r2SCAN+rVV10 predicts that RhIr2 (P-3m1, no. 164) has an average volume per atom of 13.9 Å^3/atom.